Calculated properties

formula & symmetry & case & method & displacement of the Nb atom from the lattice site (charge 0) [Å] \\
\hline
GeSi$_3$ & P$\bar{4}$m2 & $\mathrm{Nb_{Si}}$ defect, an ordered alloy, on the 2g site with 2 Si + 2 Ge neighbours at a mean 2.38 Å & r2SCAN & 0.01 \\